Simulation summary

formula, symmetry, theory, remark, result
Pd3Ag2Sn, P2/m, r2SCAN+SOC, -, computed electronic band gap 0.00 eV
hexagonal ScNi3Ga2, #194, MACE-MPA-0 (machine-learned potential), without LO-TO splitting, highest Γ-point phonon frequency 229 cm^-1